{"formula": "amorphous Sn₂₀.₆Zn₁₉O₆₀.₃", "xc": "r²SCAN+rVV10", "remark": "a learned potential made the glass; this method failed its lab check; its conductivities tend to be low", "Allen-Feldman thermal conductivity (600 K) [W/(m K)]": 0.910}
{"formula": "amorphous B₂₅.₈Al₇.₅Si₄Mg₂.₄O₆₀.₃", "xc": "r²SCAN+rVV10", "remark": "a learned potential made the glass", "density [g/cm³]": 2.098, "Young's modulus [GPa]": 42.890, "mean coordination of the cations": 3.449, "mean bond length [Å]": 1.545, "formation energy [eV/atom]": -2.713}